First-principles data

With AM05, we obtain for ZnRu3Hf4 (P4/mmm) (at 8 GPa) a density of states within about 0.2 eV of the Fermi level of 0.260 states/eV per atom.
Calculations on Hg2MgSSe2 (P3m1) with hybrid DFT (HSE06) yield a density of states within about 0.2 eV of the Fermi level of 0.195 states/eV per atom.
Calculations on GaAu3Sr (P4/nmm) with r2SCAN+rVV10+SOC yield a density of states within about 0.2 eV of the Fermi level of 0.296 states/eV per atom.
Calculations on MgSrSi4 (P6/mmm) with DFT-PBEsol yield a density of states within about 0.2 eV of the Fermi level of 0.462 states/eV per atom, a shear modulus (Hill average) of 13.47 GPa, a Young's modulus (Hill average) of 37.47 GPa and a Poisson's ratio (Hill average) of 0.391.
With TPSS, we obtain for CrN (P-6m2) a density of states within about 0.2 eV of the Fermi level of 0.718 states/eV per atom and a mean Fermi velocity of 3.293 10⁵ m/s.
Calculations on TaTiMoPd (P4mm) (on the lattice of HfTiMoPd) with DFT (r2SCAN) yield a density of states within about 0.2 eV of the Fermi level of 0.757 states/eV per atom and a mean Fermi velocity of 3.571 10⁵ m/s.
Calculations on Ag2ZnGeTe4 (I-42m) with BEEF-vdW yield a density of states within about 0.2 eV of the Fermi level of 0.150 states/eV per atom.
With DFT-PBEsol, we obtain for Al5W2Ti (P4/mmm) (+0.5% uniaxial strain along [110]) a density of states within about 0.2 eV of the Fermi level of 0.625 states/eV per atom, an energy relative to the unstrained cell of 0.323 meV/atom and a uniaxial stress, positive in tension of 1.231 GPa.
Calculations on TiNi (P4/nmm) with r2SCAN+rVV10 yield a density of states within about 0.2 eV of the Fermi level of 1.195 states/eV per atom and a mean Fermi velocity of 2.216 10⁵ m/s.
With DFT (r2SCAN), we obtain for SmLuSi (I4/mmm) (on the lattice of SmScSi) a density of states within about 0.2 eV of the Fermi level of 1.530 states/eV per atom, a spin polarisation near the Fermi level of 84.34 % and a largest spin moment on one atom of 5.381 μB.
With DFT (r2SCAN), we obtain for Lu3PBi2 (P-3m1) (-2.25% biaxial strain in the (0001) plane, other dimensions held) a density of states within about 0.2 eV of the Fermi level of 0.203 states/eV per atom and a mean in-plane stress, positive in tension of -3.819 GPa.
Calculations on Cs3RbK2Bi2 (P3m1) with WC yield a density of states within about 0.2 eV of the Fermi level of 0.676 states/eV per atom.
With DFT-PBEsol, we obtain for Pd2Ti (I4/mmm) (+3% uniaxial strain along [100], other dimensions held) a density of states within about 0.2 eV of the Fermi level of 0.691 states/eV per atom, a mean Fermi velocity of 3.267 10⁵ m/s, an energy relative to the unstrained cell of 6.098 meV/atom and a uniaxial stress, positive in tension of 4.889 GPa.
Calculations on LiPt4Sc5 (P4/mmm) with DFT (r2SCAN) yield a density of states within about 0.2 eV of the Fermi level of 0.608 states/eV per atom.
With mBEEF, we obtain for Fe3MnTe4 (P-42m) a density of states within about 0.2 eV of the Fermi level of 0.527 states/eV per atom, a spin polarisation near the Fermi level of -13.90 % and a largest spin moment on one atom of 3.673 μB.
Calculations on NiAl (R-3m) with hybrid DFT (HSE06) yield a density of states within about 0.2 eV of the Fermi level of 0.249 states/eV per atom and a mean Fermi velocity of 9.794 10⁵ m/s.
Calculations on NbWTiC3 (P3m1) with hybrid DFT (HSE06) yield a density of states within about 0.2 eV of the Fermi level of 0.260 states/eV per atom.
Calculations on MoVS2Se2 (R3m) (-2.4% biaxial strain in the (0001) plane) with rev-vdW-DF2 yield a density of states within about 0.2 eV of the Fermi level of 0.309 states/eV per atom, a spin polarisation near the Fermi level of -17.99 %, a largest spin moment on one atom of 0.649 μB, an energy relative to the unstrained cell of 15.40 meV/atom and a mean in-plane stress, positive in tension of -5.581 GPa.
With hybrid DFT (HSE06), we obtain for Cu2Ni5Ti (I4/mmm) (+1.6% biaxial strain in the (001) plane, other dimensions held) a density of states within about 0.2 eV of the Fermi level of 0.228 states/eV per atom, an energy relative to the unstrained cell of 6.599 meV/atom and a mean in-plane stress, positive in tension of 5.672 GPa.
Calculations on Bi2Pb7 (P-31m) (-2.4% biaxial strain in the (0001) plane, other dimensions held) with MVS (remark: doubtful: the k-mesh, or the interpolation on it, may be too coarse) yield a density of states within about 0.2 eV of the Fermi level of 0.615 states/eV per atom.
Calculations on CuSbF6 (Fm-3m) with DFT (LDA) yield a density of states within about 0.2 eV of the Fermi level of 0.388 states/eV per atom and a largest spin moment on one atom of 0.000 μB.
With TASK, we obtain for Ti2Ta2Nb2C3 (C2/m) (+1.5% uniaxial strain along [100], other dimensions held) a density of states within about 0.2 eV of the Fermi level of 0.470 states/eV per atom.
Calculations on HfFeAl5 (P4/mmm) (-1.2% biaxial strain in the (110) plane) with hybrid DFT (HSE06) (remark: doubtful: the average over energy may be far from the value at the Fermi level itself, and can even change the other way) yield a density of states within about 0.2 eV of the Fermi level of 0.281 states/eV per atom.
Calculations on W3S2 (I4/mmm) (on the lattice of Nb3S2) with HSE03+SOC yield a density of states within about 0.2 eV of the Fermi level of 0.749 states/eV per atom.